Computed values

Formula; System; Functional; Remark; (+5/+4) charge transition level above the VBM of amorphous InGaZnO4 [eV]
vacant O site with 2 N occupying 2 adjacent O sites, near the amorphous SiO2/amorphous InGaZnO4 interface; 6.4 Å deep in a-InGaZnO4, measured from interface 1; DFT-r2SCAN; "one site in one model; one charge is only metastable; the defect moves or rebonds away from this site; a nearby site is lower; a lower state of another sort isn't counted; includes a wider rearrangement of the stack; an unsure charge correction; the same calculation in HSE06 missed its lab check"; 3.67